Computed values

* La2PdCu3 (Pmm2): DFT-r2SCAN intensity reflection coefficient at 450 nm 50 %, intensity reflection coefficient at 550 nm 45 %, intensity reflection coefficient at 633 nm 53 %, intensity reflection coefficient at 650 nm 58 %
* Au<sub>6</sub>ZnGe<sub>2</sub> (C2/m, no. 12): DFT-r2SCAN intensity reflection coefficient at 450 nm 65 %, intensity reflection coefficient at 550 nm 70 %, intensity reflection coefficient at 633 nm 71 %, intensity reflection coefficient at 650 nm 72 %